Calculations on yttrium diboride (I4/mmm) (constrained to the YC₂ lattice) with OFR2 yield a density of states within about 0.2 eV of the Fermi level of 0.449 states/eV per atom and a mean Fermi velocity of 6.132 10⁵ m/s. With hybrid DFT (HSE06), we obtain for intermetallic Ca₄Ru (Pm3̄m) a density of states within about 0.2 eV of the Fermi level of 0.531 states/eV per atom, a shear modulus (Hill average) of 15.28 GPa, a Young's modulus (Hill average) of 39.06 GPa, an elastic constant C11 of 61.02 GPa, an elastic constant C12 of 13.47 GPa and an elastic constant C44 of 11.28 GPa. With DFT (LDA), we obtain for CaRhCoP₂ (calcium rhodium cobalt phosphide) (I4̄m2) a density of states within about 0.2 eV of the Fermi level of 0.747 states/eV per atom, a spin polarisation near the Fermi level of 3.50 % and a largest spin moment on one atom of 0.477 μB. Calculations on Mo₄GeC₂Sb (P6̄m2) with HSE03 yield a density of states within about 0.2 eV of the Fermi level of 0.439 states/eV per atom. With SOGGA, we obtain for ordered Ta₀.₅Nb₀.₅GeSi (C2/m) a density of states within about 0.2 eV of the Fermi level of 0.281 states/eV per atom. With DFT (r2SCAN), we obtain for Nb₂Ta₂CN (P3m1) ((0001) biaxial strain, ε = +1%) a density of states within about 0.2 eV of the Fermi level of 0.382 states/eV per atom, an energy relative to the unstrained cell of 3.972 meV/atom and a mean in-plane stress, positive in tension of 4.502 GPa. Calculations on W3MoRu2 (P4/mmm) with DFT (r2SCAN) yield a density of states within about 0.2 eV of the Fermi level of 1.109 states/eV per atom, a Drude plasma energy (mean over directions) of 5.418 eV, a Drude plasma energy (in the basal plane) of 5.318 eV, a Drude plasma energy (along c) of 5.612 eV, a resistivity times mean free path, ρλ (mean over directions) of 7.255 10⁻¹⁶ Ω m² and a resistivity times mean free path, ρλ (in the basal plane) of 7.003 10⁻¹⁶ Ω m². With DFT-PBEsol, we obtain for Y₂ScSi₆ (yttrium scandium silicide) (P6/mmm) (remark: doubtful) a density of states within about 0.2 eV of the Fermi level of 0.592 states/eV per atom. Calculations on intermetallic V₅Zn (Cmmm) (constrained to the V₅Au lattice) with r2SCAN+SOC yield a density of states within about 0.2 eV of the Fermi level of 1.001 states/eV per atom. With DFT (LDA), we obtain for VCuNi (P-6m2) (on the lattice of VPtNi) a density of states within about 0.2 eV of the Fermi level of 1.015 states/eV per atom and a mean Fermi velocity of 2.640 10⁵ m/s. With hybrid DFT (HSE06), we obtain for CdSnTe2 (R-3m) (on the lattice of PbSnTe2) a density of states within about 0.2 eV of the Fermi level of 0.064 states/eV per atom. Calculations on W4TaN5 (P-6m2) with DFT (r2SCAN) yield a density of states within about 0.2 eV of the Fermi level of 0.411 states/eV per atom. Calculations on B2 NiAl (Pm-3m) with DFT (LDA) yield a density of states within about 0.2 eV of the Fermi level of 0.397 states/eV per atom and a mean Fermi velocity of 7.233 10⁵ m/s. Calculations on ordered Hf₀.₅Ti₀.₅C (Pmmn) with hybrid DFT (HSE06) yield a density of states within about 0.2 eV of the Fermi level of 0.086 states/eV per atom. Calculations on intermetallic TiIrCoAl (F4̄3m) (under 12 GPa) with r2SCAN+rVV10 yield a density of states within about 0.2 eV of the Fermi level of 0.260 states/eV per atom, a mean Fermi velocity of 4.633 10⁵ m/s, a spin polarisation near the Fermi level of 99.99 % and a largest spin moment on one atom of 1.205 μB. With hybrid DFT (HSE06), we obtain for intermetallic MnAu₅ (P6̄2m) (+4.5% [0001]/[11̄00] shear strain) a density of states within about 0.2 eV of the Fermi level of 0.261 states/eV per atom, a spin polarisation near the Fermi level of -11.99 %, a largest spin moment on one atom of 4.613 μB, an energy relative to the unstrained cell of 2.203 meV/atom and a shear stress of 0.934 GPa.